Hf3SSe3Te2 in Cm, -0.75% uniaxial strain parallel to [010] by r²SCAN+rVV10 -> volume per atom 27 Å^3/atom
Nb5CN4 in R-3m by DFT-r2SCAN -> unit-cell parameter a 3.133 Å, c lattice constant 38.36 Å, density 8.135 g cm⁻³, average nearest-neighbor distance 2.195 Å
SnGe3SSe3 in I4mm by DFT-HSE06 -> strong optical absorption onset E_onset at 10 μm⁻¹ 1.007 eV, reflectance at 589 nm 59.18 %, refractive index at a wavelength of 589 nm 5.462, imaginary part of the refractive index at 589 nm 3.429, refractive index at a wavelength of 193 nm 1.166, imaginary part of the refractive index at 193 nm 1.929
C6H2B2Cl2O4 in P-1, at 2 GPa by HSE06+D3 -> me* 1.55 mₑ
Al4PAsBiSb in Pm by r²SCAN0 -> computed band-gap energy 1.6 eV
CrGa2 in P6/mmm by PET-OMat-S (machine-learned potential) -> single-crystal elastic constant C11 86.53 GPa, single-crystal elastic constant C12 105.0 GPa, single-crystal elastic constant C13 40.23 GPa, single-crystal elastic constant C33 110.1 GPa, single-crystal elastic constant C44 27.79 GPa
CdZrF6 in Cmme, on the lattice of PbZrF6 by DFT-r2SCAN -> me* 0.79 mₑ
Lu2IrCo in P4/mmm, at 10 GPa by DFT (LDA) -> computed band-gap energy 0.0 eV
ZrTiS4 in P2/m, +1.5% (100) biaxial strain by MACE-MPA-0+D3(BJ) (machine-learned potential) -> volume per atom 21 Å^3/atom
NiFe2Se4 in C2/m, -2.25% biaxial strain in (001), no Poisson relaxation by DFT (LDA) -> computed band-gap energy 0.0 eV
Zr3Ti3CoSeS in P-6 by DFT-PBEsol -> single-crystal elastic constant C33 240.6 GPa, single-crystal elastic constant C44 101.8 GPa, Poisson's ratio (Voigt–Reuss–Hill average) 0.269, longitudinal acoustic velocity (polycrystalline average) 6.237 km s⁻¹, transverse sound velocity vt of the polycrystalline aggregate 3.507 km s⁻¹, ΘD (elastic) 458.8 K
tetragonal scheelite BiVO4 in I41/a by DFT-r2SCAN -> me* 1.12 mₑ